Computed values

| Formula | Case | Theory | Remark | Result |
|---|---|---|---|---|
| polar o-phase (Pca21) Hf0.5Zr0.5O2 (001) film with 4 layers of metal ions and vacuum on both sides | polar axis c, Hf and Zr in alternate planes, bare, faces named by its polarization as cut | r2SCAN+rVV10 | not checked against measurements; the film left that phase as it relaxed, and what it became depends on the search | mean bond length of O bound to 2 cations (at the polarization's negative face) 2.03 Å; mean Bader charge of O bound to 2 cations (at the polarization's negative face) -1.28 e; mean bond length of O bound to 3 cations (at the polarization's negative face) 2.06 Å; mean Bader charge of O bound to 3 cations (at the polarization's negative face) -1.28 e; mean bond length of O bound to 4 cations (at the polarization's negative face) 2.24 Å; mean Bader charge of O bound to 4 cations (at the polarization's negative face) -1.37 e |
| freestanding HfO2 membrane with (100) faces and 6 cation layers, derived from the antipolar orthorhombic Pbca polymorph | indexed on a 10.0 × 5.2 × 5.0 Å cell, 1×2 cell, bare | r2SCAN+rVV10 | not checked against measurements | mean bond length of O bound to 2 cations (at the surface) 1.98 Å; mean Bader charge of O bound to 2 cations (at the surface) -1.23 e; mean bond length of O bound to 3 cations (at the surface) 2.15 Å; mean Bader charge of O bound to 3 cations (at the surface) -1.37 e; mean bond length of O bound to 4 cations (at the surface) 2.20 Å; mean Bader charge of O bound to 4 cations (at the surface) -1.35 e |
| a free-standing (001) film of 6 cation layers cut from tetragonal (P42/nmc) ZrO2 | indexed on a 3.6 × 3.6 × 5.2 Å cell, in-plane lattice relaxed, with areas as cut, bare | r2SCAN+rVV10 | not checked against measurements; the film left that phase as it relaxed, and what it became depends on the search | mean bond length of O bound to 2 cations (at the surface) 1.99 Å; mean Bader charge of O bound to 2 cations (at the surface) -1.24 e; mean bond length of O bound to 4 cations (at the surface) 2.23 Å; mean Bader charge of O bound to 4 cations (at the surface) -1.37 e |
| substrate-free alpha-Ga2O3 film (R-3c corundum) with (01-12) orientation and 7 layers of cations | indexed on a 5.0 × 5.0 × 13.4 Å cell, bare | r2SCAN+rVV10 | not checked against measurements | mean bond length of O bound to 2 cations (at the face with the higher vacuum level) 1.80 Å; mean Bader charge of O bound to 2 cations (at the face with the higher vacuum level) -1.16 e; mean bond length of O bound to 3 cations (at the face with the higher vacuum level) 1.91 Å; mean Bader charge of O bound to 3 cations (at the face with the higher vacuum level) -1.26 e |
| unsupported 10-cation-layer slab model of the brookite TiO2 (100) surface | indexed on a 9.2 × 5.4 × 5.1 Å cell, bare | r2SCAN+rVV10 | not checked against measurements | mean bond length of O bound to 2 cations (at the surface) 1.83 Å; mean Bader charge of O bound to 2 cations (at the surface) -1.06 e; mean bond length of O bound to 3 cations (at the surface) 1.95 Å; mean Bader charge of O bound to 3 cations (at the surface) -1.17 e |
| free-standing rutile (P42/mnm) SnO2(100) slab with 10 cation layers | bare | r2SCAN+rVV10 | not checked against measurements | mean bond length of O bound to 2 cations (at the surface) 2.00 Å; mean Bader charge of O bound to 2 cations (at the surface) -1.16 e; mean bond length of O bound to 3 cations (at the surface) 2.10 Å; mean Bader charge of O bound to 3 cations (at the surface) -1.27 e |
| free-standing θ-Al2O3(-201) slab (C2/m) with 2 cation layers | indexed on a 11.8 × 2.9 × 5.6 Å cell, bare | r2SCAN+rVV10 | not checked against measurements; the film left that phase as it relaxed, and what it became depends on the search | mean bond length of O bound to 2 cations (at the face with the higher vacuum level) 1.67 Å; mean Bader charge of O bound to 2 cations (at the face with the higher vacuum level) -1.62 e; mean bond length of O bound to 3 cations (at the face with the higher vacuum level) 1.79 Å; mean Bader charge of O bound to 3 cations (at the face with the higher vacuum level) -1.68 e; mean bond length of O bound to 4 cations (at the face with the higher vacuum level) 1.92 Å; mean Bader charge of O bound to 4 cations (at the face with the higher vacuum level) -1.70 e |
| free-standing rutile (P42/mnm) GeO2(100) slab with 2 cation layers | bare | r2SCAN+rVV10 | not checked against measurements; the film left that phase as it relaxed, and what it became depends on the search | mean bond length of O bound to 2 cations (at the surface) 1.76 Å; mean Bader charge of O bound to 2 cations (at the surface) -1.23 e |